Computed values

## Co2FeSi (Fm-3m, cubic), under +1.8% shear between [001] and [110]
DFT (PBEsol) results
average nearest-neighbor distance: 2.379 angstrom
shortest Co–neighbor distance in the first coordination shell: 2.378 angstrom
largest Co–ligand distance in the first coordination shell: 2.424 angstrom

## MgSc2ZrO (P4/mmm, tetragonal)
DFT (r2SCAN) results
mean density of states in a window of roughly ±0.2 eV centred on E_F: 0.624 states/eV per atom

## C4H8N2O3 (P21, monoclinic)
HSE06+D3 results
theoretical smallest valence-to-conduction band gap at the same k-point: 6.178 eV
hole effective mass (harmonic mean over directions): 2.075 m₀

## Hf2Nb3RuN6 (Amm2, orthorhombic)
DFT (PBEsol) results
mean density of states in a window of roughly ±0.4 eV centred on E_F: 0.417 states/eV per atom

## TaTi2Cr4Mo (Pmmm, orthorhombic)
DFT (PBEsol) results
bulk modulus B: 211 GPa

## P8Te9 (R-3m, rhombohedral)
HSE06+D3(BJ) results
theoretical VBM–CBM gap: 0.00 eV

## BaSrO2 (P-6m2, hexagonal), -2% [11-20] uniaxial strain
PET-MAD-S 1.6 (machine-learned potential) results
strain energy E_s: 2.369 meV/atom
uniaxial normal stress (compression negative): -2.004 GPa

## MoFeIr2 (Pmmm)
PBEsol+SOC results
remark: not the ground state
magnetic moment per atom: 0.60 μB per atom

## ZrCoNiZn (F222), -1.5% biaxial strain in the (110) plane
DFT (r2SCAN) results
largest Co–ligand distance in the first coordination shell: 2.604 angstrom
strain perpendicular to the (110) plane: 1.970 %

## ScAg5As (P4/mmm, tetragonal), +2% biaxial strain parallel to (001)
DFT (PBEsol) results
mean density of states in a window of roughly ±0.2 eV centred on E_F: 0.491 states/eV per atom
strain energy E_s: 2.997 meV/atom
average in-plane stress (σ_xx + σ_yy)/2 (tensile > 0): 1.219 GPa

## ZrTiAs2Se2 (C2/c, monoclinic)
DFT (r2SCAN) results
crystal density: 6.371 g/cm^3
average nearest-neighbor distance: 2.602 angstrom
unit cell dimension a: 6.300 angstrom
b: 12.53 angstrom
unit cell dimension c: 6.290 angstrom
angle between the a and c axes of the conventional cell: 110.2 °

## TaVNi6 (Pmm2), +3.6% biaxial strain in the (010) plane
BLYP results
mean density of states in a window of roughly ±0.2 eV centred on E_F: 0.751 states/eV per atom